* cobalt platinum nitride Co₃PtN (Pm-3m), +2% biaxial strain in the (001) plane: PBEsol net moment 1.0 μB per atom
* intermetallic HfNi₃Zn₄ (I4/mmm), on the lattice of HfTi3Zn4: r2SCAN net moment 0.2 μB per atom
* intermetallic HfCo₂Ag (P4/mmm), on the lattice of HfCo2Cu: r2SCAN net moment 0.2 μB per atom
* AsFe₃Pt₃Sb₂ (P-6), on the lattice of Fe3Ni3Sb2As: optB88-vdW net moment 0.7 μB per atom
* L10 IrMn (P4/mmm): SCAN net moment 0.0 μB per atom
* CrHf₂N₆TiZr₂ (C2): PBEsol (remark: not the ground state) net moment 0.2 μB per atom
* Cu2Sb-type manganese aluminum germanide, +2% biaxial strain in the (110) plane: OFR2 net moment 0.7 μB per atom [measured: unstrained MnAlGe (Cu2Sb type, P4/nmm): saturation moment per atom = 0.567 μB (spontaneous moment)]
* rutile VO2 (P42/mnm): LDA (VWN) net moment 0.3 μB per atom
* intermetallic MnW₃V₈ (P-4m2): SCAN net moment 0.2 μB per atom
* CoBa2I6 (C2/m): PBEsol net moment 0.3 μB per atom
* chromium palladium nickel phosphide CrPd₂Ni₃P₃ (Amm2): TPSS net moment 0.2 μB per atom
* Ca₄FeN₂NiPt₂ (I4/mmm), -1.6% biaxial strain in the (001) plane: PBEsol net moment 0.1 μB per atom
* MnPd5 (Cmmm): WC net moment 0.8 μB per atom
* spinel MnO₄V₂, on the lattice of ZnV2O4: TASK net moment 1.3 μB per atom [measured: unstrained MnO4V2 (spinel, Fd-3m): saturation moment per atom = 0.293 μB (4 K)]
* Cu₂MnS₃SiTe (Cm): r2SCAN (remark: not the ground state) net moment 0.6 μB per atom
* copper platinum fluoride CuPtF₆ (R-3), +1% uniaxial strain along [0001]: r2SCAN net moment 0.1 μB per atom